First-principles data

Compound; Space group; Theory; Result
triclinic Pb2(HF2)(PF6)F2; P-1; r2SCAN+rVV10; "shortest H–F distance 1.14 Å; shortest P–F distance 1.61 Å; shortest Pb–F distance 2.33 Å"
orthorhombic Sr2SnS4; Ama2; r2SCAN+rVV10; "shortest Sn–S distance 2.39 Å; shortest Sr–S distance 2.86 Å"